Simulation summary

formula  space group  theory  mixing enthalpy with respect to Pc Mg₂SnGeN₄ and Pc Mg₂SnSiN₄ [meV per atom]
Mg₄Sn₂SiGeN₈  P1  DFT-PBEsol  1.883